DFT results

amorphous InGaZnO4, O atom (bonded to 1 In, 1 Ga and 1 Zn; 2.79 Å from the defect) at interstitial H (charge -1; as a hydroxyl; nearest metals Ga at 2.5 Å, Ga at 2.5 Å, Zn at 2.6 Å, Zn at 3.0 Å and In at 3.3 Å) by LAK on r²SCAN geometries (remark: such values missed their lab check; a learned potential made the glass; it may ionize in a larger cell; metals trap two of the electrons, and in HSE06 such forms are almost never as stable as charge +1; includes a lasting rearrangement of the glass) -> quadrupole coupling C_Q of ¹⁷O 4.28 MHz